Calculated properties

Zr<sub>2</sub>SiC (space group #194) was studied in r2SCAN, where its theoretical density equals 5.697 g/cm³, its average nearest-neighbor distance equals 2.445 Å, its unit-cell parameter a equals 3.323 Å, its unit cell dimension c equals 13.56 Å and its average of the 12 shortest interatomic distances from the Si site equals 3.084 Å.
Ga<sub>4</sub>La<sub>2</sub>Si<sub>4</sub>ON (space group #123) was studied in PBEsol, where its theoretical density equals 5.335 g/cm³, its average nearest-neighbor distance equals 2.188 Å, its unit-cell parameter a equals 4.448 Å, its unit cell dimension c equals 11.00 Å and its average of the 4 shortest interatomic distances from the Ga site equals 2.460 Å.
Mg<sub>3</sub>Cd<sub>3</sub>S<sub>2</sub>Te<sub>4</sub> (space group #6) was studied in r2SCAN, where its theoretical density equals 4.438 g/cm³, its average nearest-neighbor distance equals 2.645 Å, its unit-cell parameter a equals 7.640 Å, its b-axis lattice constant equals 4.430 Å, its unit cell dimension c equals 10.89 Å and its ∠(a, c) of the conventional cell equals 90.09 deg.
B2PSb (space group Pmc21) was studied in HSE06, where its theoretical density equals 5.020 g/cm³, its average nearest-neighbor distance equals 2.032 Å, its unit-cell parameter a equals 3.411 Å, its b-axis lattice constant equals 5.962 Å, its unit cell dimension c equals 5.671 Å and its average of the 4 shortest interatomic distances from the B site equals 2.114 Å.